First-principles data

DFT (r2SCAN) predicts that K2MgPu3O12 (P-1) has an electron effective mass along an axis tilted 13 degrees from [01−1] of 2.9 m₀ and an electron effective mass along an axis tilted 17 degrees from [1−10] of 12 m₀.
r2SCAN+U predicts that K17Fe5O16 (Cm) has an electron mass in a direction 10° away from the perpendicular to the b–c plane of 0.54 m₀, a m_e* (10° from [001]) of 0.55 m₀ and a m_e* along b of 0.63 m₀.
DFT (r2SCAN) predicts that Na3Zn2AuO6 (C2/m) has a [101]-direction electron mass of 1.9 m₀, a m_e* along b of 4.3 m₀ and an electron effective mass along an axis tilted 2 degrees from [10−1] of 5.6 m₀.
DFT (r2SCAN) predicts that KInAs2O7 (P-1) has a m_e* (16° from [001]) of 0.44 m₀, an effective electron mass at 11° to the a direction of 0.46 m₀ and an electron effective mass at 12° from the normal to the ac plane of 0.47 m₀.
r2SCAN+rVV10 predicts that NaLi2CuBr4 (I-42m) has an electron effective mass in the ab plane of 0.37 m₀ and a m_e* along c of 0.36 m₀.
r2SCAN+rVV10 gives Cs3Pr2SmSe6 (C2/m) a m_e* along b of 0.45 m₀, an electron effective mass along a of 0.45 m₀ and an electron effective mass perpendicular to the ab plane of 0.61 m₀.
r2SCAN+rVV10 predicts that Rb2Te (P63/mmc) has an electron effective mass in the ab plane of 0.24 m₀ and a m_e* along c of 0.30 m₀.
DFT (r2SCAN) predicts that NdTaO4 (neodymium tantalate) (P2_1/c) has an electron effective mass at 4° from the normal to the ab plane of 0.62 m₀, a m_e* along b of 2.9 m₀ and an effective electron mass at 4° to the a direction of 4.1 m₀.